First-principles data

Calculations on AP-stacked bilayer SnS2 along the sliding path from AbC AcB to AbC BaC (in-plane lattice strained -2% along both axes, site letters run upward, cations lowercase and anions uppercase) with rev-vdW-DF2 (remark: not checked against measurements) yield a peak shear stress between the layers of 361 MPa.